First-principles data

amorphous MoO3 with 4.1 OH per nm² (a model of molybdenum's native oxide) versus methylated amorphous SiO2 (a model of SiOCH), with 2.8 Si-CH3 and 1.4 OH per nm², initial uptake of bis(ethylcyclopentadienyl)ruthenium with no inhibitor, precursor at 10 Pa
functional: transition-state theory on optB88-vdW//r²SCAN+rVV10 (no better than guessing on published processes)
remark: r2SCAN+rVV10 missed its lab check on sticking probabilities; first steps on ideal surfaces, not a film's selectivity; one patch of a glass that a learned potential made; the limits are for a further step that takes 1 s or no time; the slab may have a lower form; this approach missed its lab check on selectivity; uptake on SiOCH may be too high
lower limit of the base-10 logarithm of the rate of uptake on oxidised Mo relative to that on SiOCH at 150 °C: 14.4
lower limit of the base-10 logarithm of the rate of uptake on oxidised Mo relative to that on SiOCH at 250 °C: 11.8
upper bound of the log10 uptake-rate ratio of oxidised Mo to SiOCH at 150 °C: 18.1
upper bound of the log10 uptake-rate ratio of oxidised Mo to SiOCH at 250 °C: 14.7